DFT results

- amorphous oxide of In and Zn in the atomic ratio 5:1, O atom (bonded to 3 In; 2.26 Å from the defect) at interstitial H (charge -1; as a hydroxyl; nearest metals In at 2.4 Å, In at 2.7 Å, In at 2.7 Å, In at 2.7 Å and In at 2.8 Å): r2SCAN (remark: not checked against measurements; a learned potential made the glass; it may ionize in a larger cell; metals trap two of the electrons, and in HSE06 such forms are almost never as stable as charge +1; without the cell's charged background, about 0.2 eV higher per unit of positive charge; with the core hole its sign may differ) initial-state O 1s core-level binding energy shift relative to the O average in the defect-free film -0.08 eV, initial-state contribution to the O 1s binding energy shift, referenced to the same atom with no defect present -0.17 eV
- gaseous TiF4(thf), name: tetrafluoro(tetrahydrofuran)titanium: ωB97M-V without VV10//ωB97X-D3(BJ) (remark: not checked against measurements) mean static electronic polarizability ⟨α⟩ 12.5 Å^3
- a-InGaZnO (In:Ga:Zn = 2:1:1), H atom (neighbours Zn at 1.68 Å (which has 3 O), Ga at 1.70 Å (4 O); nearest O at 2.44 and 2.52 Å; H at 1.94 Å) at an O vacancy holding two H (charge +1; as two H on metals; the missing O was bonded to 1 In, 1 Ga and 1 Zn; nearest metals Zn at 1.7 Å, Ga at 2.0 Å, In at 2.3 Å, Ga at 2.8 Å and Zn at 3.6 Å): LAK on r2SCAN geometries (remark: a learned potential made the glass; the structure isn't a minimum in HSE06; this form is never the stable one in HSE06) integrated s spin density within the atom's PAW sphere 0.100 electrons
- bare (110) face of RuAl, surface Ru atom (bonded to 6 Al and 4 Ru, and to O of the adsorbate; 0.2 Å above the adsorbate-free surface's top heavy atom; one of 2 alike) beside intact adsorbed O2, surface coverage 1.00 nm⁻²: PBEsol ΔSCF on r2SCAN+rVV10 geometries (remark: its lab check passed, but had no case like this; its calibration, in a metal, may not carry over; at best metastable, as a reacted form is lower) Ru 3d5/2 core-level binding energy relative to E<sub>F</sub> (calibrated against one experimental peak) 279.26 eV
- hydrolysis of the Si–C bond of Si(OSiH<sub>3</sub>)<sub>2</sub>(OH)-CH<sub>3</sub> (a low-k organosilicate cluster model) in aqueous solution, 3 additional explicit water molecules, pure water, associative mechanism: r2SCAN-D4/SMD//B3LYP-D4 (remark: this method missed its lab check) ΔG‡(25 °C, largest rise from reactants or any earlier minimum) 183.9 kJ/mol, log10 of the reaction rate per bond in 1/s from the Eyring equation for pure water at 25 °C -19.4
- CdS (#216), shifted (110) APB, after shear displacement parallel to the boundary plane, starting from the ideal structure: r2SCAN expansion normal to the fault plane 0.385 Å
- initially bare AlN(10-10) surface at HF coverage of 6.5 nm⁻², reaction HF(g) → HF(surface, split or whole), surface unit cell of 0.93 nm²: (RPA+rSE)@PBEsol//r2SCAN+rVV10 (remark: not checked against measurements) ΔE<sub>r</sub> averaged over coverage from 0 to this value -3.56 eV
- STHs (O-O peroxide defect, q = +2) in a-In-Zn-O (In/Zn = 1/5), on atoms within a few angstroms of one oxygen site at the valence band top, originally bonded to zinc atoms at 1.89, 1.91 and 1.93 Å: DD-PBE0 (remark: a learned potential made the glass; not checked against measurements, and a related check on crystals missed; one site in one model) (+2/0) defect level below the bottom of the conduction band 1.96 eV, (+2/0) defect level above the top of the valence band 0.80 eV
- zinc-blende AlP, aluminum-site indium (In<sub>Al</sub>), with 1 × 10²⁰ cm⁻³ of charge-neutral defects: PBEsol (partly with r2SCAN force constants) + T-matrix and Boltzmann transport (remark: the same calculation in r2SCAN missed its lab check) phonon thermal conductivity at 200 K 56.6 W/m-K, phonon thermal conductivity at 400 K 30.9 W/m-K, phonon thermal conductivity at 600 K 21.3 W/m-K
- a-InGaZnO (In:Ga:Zn = 1:1:2), O atom (bonded to 2 In and 2 Zn; 3.25 Å from the defect) at interstitial H (charge -1; as H on metal; nearest metals Zn at 1.7 Å, In at 2.1 Å, Zn at 2.3 Å, Ga at 2.6 Å and In at 3.2 Å): r2SCAN (remark: such values missed their lab check; a learned potential made the glass; usually not the lowest form at this charge) ¹⁷O quadrupolar coupling constant C_Q -3.61 MHz, asymmetry parameter of the nuclear quadrupole interaction 0.53
- amorphous hydrogenated silicon nitride (SiN:H) with 20 atomic percent hydrogen (simulation cell Si<sub>44</sub>N<sub>62</sub>H<sub>26</sub>), reaction Si-N + HF → Si-F + H-N of one molecule with one Si-N bond, 3 typical bonds, averaged: rev-vdW-DF2 on r2SCAN+rVV10 geometries (remark: barely checked against measurements; the glass is a bond-switching model; probably about 0.2 eV too low, to judge by coupled cluster on molecules; many such bonds gave no path; at some sites the attacked bond doesn't fully break; at some sites a higher saddle may lie on the way) saddle-point energy (isolated molecule + pristine glass taken as zero) 0.81 eV, ΔE‡ relative to the molecule's lowest minimum beside the bond 0.96 eV
- gas-phase ligand exchange CuI + SiH3N(CH3)2 → Cu(N(CH3)2) + SiH3I: PW6B95-D3(BJ)//ωB97X-D3(BJ) (remark: not checked against measurements) Δ<sub>r</sub>H(298 K) 162.6 kJ/mol